{"formula": "Ca adatom on a free-standing 1H-WSe2 monolayer with a nearest-neighbour Se divacancy in the top layer", "case": "adsorption from the upper side, 79 sheet atoms per supercell", "xc": "r2SCAN+rVV10", "HOMO energy relative to the vacuum level on the atom's side [eV]": -4.31, "ε_LUMO relative to E_vac on the atom's side [eV]": -3.82}
{"formula": "Al substituting for Mo at the coincidence interface of tetragonal MoSi2(110) with TiN(001)", "case": "solute on the most open Mo site, one per 1.06 nm², 6:12 cell match, 1.7° rotation, TiN strain 2.7% and -3.8%", "xc": "r2SCAN meta-GGA", "remark": "not checked against measurements; an idealized interface, with no sites tried inside the TiN; the solute has traded sites with a host atom; the solute relaxes over 1 Å off that site", "solute segregation energy, referenced to a substitutional site in bulk MoSi2 (negative values favour segregation) [eV]": -2.49}
{"formula": "wurtzite GaN", "sg": "P63mc", "case": "Cd on Ga's site next to interstitial Ga, in its lowest form at each charge", "xc": "HSE06 hybrid DFT", "remark": "not checked against measurements", "change in defect formation energy at -1.5% volumetric strain under hydrostatic deformation, charge state 0 [meV]": 485, "change in defect formation energy at +1.5% volumetric strain under hydrostatic deformation, charge state 0 [meV]": -471, "formation energy at -2% (001) biaxial strain relative to the unstrained crystal, q = 0 [meV]": 498, "formation energy at +2% (001) biaxial strain relative to the unstrained crystal, q = 0 [meV]": -577, "formation enthalpy change of the defect in charge state 0 with uniaxial loading along [100] to -1% strain, preferred orientation [meV]": 72, "formation enthalpy change of the defect in charge state 0 with uniaxial loading along [100] to +1% strain, preferred orientation [meV]": -130}
{"formula": "α-aluminum(III) oxide", "sg": "No. 167", "case": "calcium-for-aluminum substitution adjacent to an oxygen vacancy, defect charge 0, electron spin 1/2, point symmetry ~C1", "xc": "HSE06 hybrid DFT", "combined contribution of all aluminum atoms to the net spin magnetisation [electrons]": 0.53, "combined contribution of all calcium atoms to the net spin magnetisation [electrons]": 0.18, "combined contribution of all oxygen atoms to the net spin magnetisation [electrons]": 0.29}
{"formula": "surface reaction cyclo[CH2CH2CH2CH2CH2CH2CHCH](ads) → cyclo[CH2CH2CH2CHCH2CH2CHCH](ads) + H(ads) on Pt(111)", "xc": "harmonic transition-state theory on r2SCAN+rVV10//rev-vdW-DF2", "remark": "the same calculation in rev-vdW-DF2 missed its lab check on barriers", "log10(kf/s⁻¹) at 200 °C": 4.9, "log10(kf/s⁻¹) at 300 °C": 6.1, "log10(kf/s⁻¹) at 400 °C": 7.0, "base-10 logarithm of the per-site reverse rate constant in s⁻¹ at 300 °C and unit coverages": 3.8, "log10 of the reactive uptake coefficient per gas-surface collision at T = 300 °C": 0.0}
{"formula": "aqueous oxidation of the Si-H bond of Si(OSiH3)(SiH3)2-H (a cluster model of silicon's native oxide) by H2O2 with F⁻", "case": "3 additional explicit water molecules, 1 M preassociated etchant, stepwise oxidation", "xc": "r2SCAN-D4/SMD//B3LYP-D4", "remark": "this method missed its lab check; the change with temperature is unreliable", "common logarithm of the transition-state theory (TST) rate per bond per second with 1 molar pre-associated etchant at 80 °C": 4.0}
{"formula": "restructured form of adsorbate-free C54-TiSi2(001) after adsorbing 11.5 I per nm²", "case": "reaction 1/2 I2(g) → I(surface), 1.57 nm² supercell", "xc": "RPBE//r2SCAN+rVV10", "remark": "not checked against measurements; a rebuilt layer, which a real surface needn't reach", "average reaction energy from zero to this coverage [eV]": -0.73, "mean reaction energy between 7.7 nm⁻² and this coverage [eV]": -0.23}
{"formula": "O vacancy near the amorphous SiO2/β-Ga2O3(010) interface", "case": "within a-SiO2, 3.1 Å beyond interface 1, first shell of 2 Si", "xc": "HSE06 hybrid DFT", "remark": "one site in one model; a nearby site is lower; a lower state of another sort isn't counted; this method missed its lab check; includes rebonding", "1D configuration coordinate offset ΔQ, charge states +2/0 [amu^½ Å]": 14.1}